Computed values

| Compound | Space group | Theory | Theoretical least direct gap [eV] | Theoretical band gap with spin-orbit coupling [eV] |
|---|---|---|---|---|
| AgGaTeI2 | Cm | HSE06 | 2.50 | 2.19 |